Calculations on YScC (P2/m) (uniaxially strained by +0.8% along [010]) with HSE06 yield an average DOS within approximately ±0.2 eV of the Fermi level of 0.444 states/eV per atom, a strain energy of 0.609 meV per atom and a uniaxial stress (tension positive) of 1.319 GPa.
Calculations on PbCaF$_{4}$ (I4$_{1}$/amd) with PBEsol (remark: without LO-TO splitting) yield a highest optical phonon frequency at Γ of 356 cm^-1.